Computed values

formula, symmetry, system, theory, result
Ba3Sc2O6, I4/mmm, -, r²SCAN, mean atomic volume 16.8 A^3/atom
MoPt2Si2Ge, -, "thin film exposing the (010) face, about 9 Å thick (on the ordered crystal's own axes)", GGA-PBEsol, work function 4.24 eV